Simulation summary

Nb2B (I4/mcm, tetragonal) by r²SCAN => density 7.92 g cm⁻³, energy above the convex hull of competing phases 91 meV atom⁻¹, atomization energy per atom 6.85 eV/atom, electronic density of states at the Fermi level N(EF) 0.54 per eV per atom